bare Mo(110), ordered monolayer of the thiol C12H10S (R-SH → RS* + ½ H2, R = biphenyl-4-yl) by r2SCAN+rVV10 on rev-vdW-DF2 geometries (remark: this kind of calculation missed its lab check) → packing density with the lowest energy per molecule (out of 3.58, 4.09 and 4.77) 3.58 molecules/nm²
bare monoclinic HfO2(001) substrate, ordered monolayer of the alcohol C4H10O (R-OH → RO* + H*, R = butyl, H* on a surface anion) by rev-vdW-DF2 (remark: this kind of calculation missed its lab check) → packing density with the lowest energy per molecule (out of 2.53 and 3.79) 2.53 molecules/nm²
clean anatase TiO2(101) surface, ordered monolayer of the thiol C11H24OS (R-SH → RS* + H*, R = 11-hydroxyundecyl, H* on a surface anion) by BEEF-vdW on rev-vdW-DF2 geometries (remark: this kind of calculation missed its lab check; at one density or more, protons moved, so the layer isn't quite the equation's product) → packing density with the lowest energy per molecule (out of 2.58, 3.45 and 5.17) 2.58 molecules/nm²
bare Cu(100) substrate, ordered monolayer of the carboxylic acid C19H38O2 (R-COOH → RCOO* + ½ H2, R = octadecyl) by rev-vdW-DF2 (remark: this kind of calculation missed its lab check) → packing density with the lowest energy per molecule (out of 3.94, 4.51 and 5.26) 5.26 molecules/nm²